Computed values

With DFT (r2SCAN), we obtain for Ge migration by the vacancy mechanism in Ta2AlC [P63/mmc] (on Al's site, paired with a vacancy of Al) a magnetic moment of Ge (in the lowest state) of 0 μB, a relaxation volume (in the lowest state) of -2.8 Å³, a shortest Ge-Ta distance (in the lowest state) of 2.74 Å and a shortest Ge-Al distance (in the lowest state) of 3.01 Å.